Calculated properties

w-AlN, hydrogen in an interstitial position neighboring a nitrogen vacancy defect (H_i–Vac_N), charge +1, spin 1/2, about C1 symmetry, nucleus: Al with 3 N at 1.85 to 1.89 Å, 3.17 Å from the atom with the most spin
functional: DD-PBE0 on HSE06 geometries
remark: this charge is never the stable one; the isotropic part lacks core polarization
isotropic ²⁷Al HFCC: 216 MHz
b(²⁷Al) = (A_∥ − A_iso)/2: 20.7 MHz

alpha-Al2O3 (space group R-3c), interstitial C, charge +1, spin 1/2, about C1 symmetry, nucleus: Al with 5 O at 1.80 to 2.06 Å and 1 C at 1.86 Å, 1.86 Å from the atom with the most spin
functional: PBEsol on HSE06 geometries
remark: this charge is never the stable one; the isotropic part lacks core polarization
isotropic ²⁷Al HFCC: -11.0 MHz
b(²⁷Al) = (A_∥ − A_iso)/2: 2.85 MHz